DFT-r2SCAN gives TaCoRu in Imma (remark: doubtful: it includes the strain energy of another functional's geometry) a mixing enthalpy with respect to Fd-3m TaCo2 and Fd-3m TaRu2 of 8.484 meV/atom.